Calculated properties

| crystal | symmetry | system | functional | result |
|---|---|---|---|---|
| In2GaAsSb2 | I-4m2 | (100) surface, 6.6 Å film | DFT-r2SCAN | mean distance to the closest neighbouring atom 2.668 Å; slab thickness between the outermost nuclei 5.078 Å; shortest nearest-neighbor distance 2.641 Å |
| AgCu₂SbTe₄ | No. 121 | Bi on the Te site, 1 in 20 | DFT-HSE06 | substitution energy E_sub 1.24 eV |
| Ta₂V₄FeIr | No. 6 | - | PET-OMat-S (machine-learned potential) | bulk modulus K 221 GPa |
| Hf₄InTe₈ | No. 166 | neutral interstitial Te, 52-atom cell | r²SCAN+rVV10 | electronic density of states near the Fermi level (within about 0.4 eV) 0.334 states/eV per atom |